Simulation summary

amorphous GeSe2, one Ne atom, at one cell's bottleneck, in a ring of 11 Ge and 11 Se atoms, centred 2.49 Å from the nearest atom of the undisturbed glass, closest contact Ne to Se 2.75 Å
functional: r²SCAN on r²SCAN+rVV10 geometries
remark: not checked against measurements; a learned potential made the glass; the top is approximate, as no saddle converged
activation energy of permeability (peak of the lowest-barrier path across the glass, gas-phase reference): 0.34 eV
migration barrier from the lowest-energy site to the highest saddle point on the most favorable path through the glass: 0.39 eV